HSE06 hybrid DFT run on Ca3BeV12O32 (P1) finished: theoretical Eg = 2.51 eV
r2SCAN meta-GGA run on In2AlP3 (I-4m2) finished: theoretical Eg = 1.77 eV
HSE06 hybrid DFT run on ZnBeSnSiN4 (I-4) finished: theoretical Eg = 3.53 eV
DFT (PBEsol) run on YNb27V26C54 (P-3m1) finished: theoretical Eg = 0.00 eV
r2SCAN meta-GGA run on ScZr2Ni2 (R-3) finished: theoretical Eg = 0.00 eV
HSE06 hybrid DFT run on Cs8Zn8Mo12O47(O2) (P1) finished: theoretical Eg = 4.84 eV
HSE06 hybrid DFT run on Sc9Ti3N13 (R3) finished: theoretical Eg = 1.45 eV
HSE06 hybrid DFT run on La2S3 (lanthanum sulfide) (Pnma) finished: theoretical Eg = 1.76 eV; vs expt.: La2S3 (phase not stated): band gap = 2.7 eV
HSE06 hybrid DFT run on Be4PoTe3 (P-43m) finished: theoretical Eg = 2.20 eV
r2SCANh run on BaCa11C24 (Pm) finished: theoretical Eg = 3.39 eV
r2SCAN0 run on GdMg11Si12O36 (Pmm2) finished: theoretical Eg = 2.54 eV
DFT (PBEsol) run on ScHSe (P-6m2) finished: theoretical Eg = 0.64 eV